Calculated properties

crystal & case & theory & remark & result \\
\hline
(0001)-oriented β-Si3N4 with surface concentrations of 6.0 × 10¹⁴ NH2/cm² and 6.0 × 10¹⁴ NH/cm² & surface N atom (bonded to 2 H and 2 Si; donating 2 H bonds to N; 1.4 Å below the adsorbate-free surface's top heavy atom) beside the adsorbed product of the step N-MoF5* + N2H4 → N-MoF4(NHNH2)* + HF (earlier: MoF6 binds at N-H and loses F as HF), adsorbed at an areal density of 0.67/nm² & r2SCAN+rVV10 & the product may have lower forms & N-H bond distance 1.04 angstrom; smallest bonded N–Si distance 1.81 angstrom; longest N–Si bond 1.83 angstrom; shortest donated H···N hydrogen-bond length 1.86 angstrom \\
gaseous tert-butylhydrazine (tBuNHNH2) & N atom (bonded to H, N and C), gas phase, single molecule & r2SCAN+rVV10 & - & N-H bond distance 1.02 angstrom; r(N-N) 1.43 angstrom; N-C bond distance 1.48 angstrom \\